1. SiBO3F [R3]: HSE06 calculated min. direct gap 8.30 eV
2. KBO₂ [R32]: HSE06 calculated min. direct gap 5.51 eV, ρ_calc 2.11 g/cm³ [experiment: KBO2 (R-3c): density = 2.3 g/cm³ (298 K)]
3. FeKO₃ [P6₃/mmc]: r²SCAN+U calculated min. direct gap 1.32 eV
4. zavaritskite (BiOF) [P4/nmm]: HSE06 calculated min. direct gap 4.51 eV [experiment: band gap = 3.4 eV]
5. CaWO4 [I-42m]: HSE06 calculated min. direct gap 5.85 eV, ρ_calc 5.45 g/cm³, decomposition energy ΔEd (compound minus competing phases) 122 meV atom⁻¹ [experiment: CaWO4 (I41/a): density = 6060 kg/m³]
6. TlF [Fm3̄m]: HSE06 calculated min. direct gap 2.86 eV
7. SnCs₂F₆ [P6̄2m]: HSEsol calculated min. direct gap 5.88 eV, ρ_calc 5.60 g/cm³
8. CuAgCs₂O₂ [Amm2]: HSE06 calculated min. direct gap 2.30 eV
9. BeZnGe₂N₄ [I4̄]: HSE06 calculated min. direct gap 3.86 eV
10. AlTlSBr₂ [P2₁2₁2₁]: HSE06 calculated min. direct gap 4.21 eV
11. Li7Y3Ag2P6 [P31m]: r²SCAN+rVV10 calculated min. direct gap 1.49 eV
12. AgLiRb₄O₄ [C2/m]: HSE06 calculated min. direct gap 3.00 eV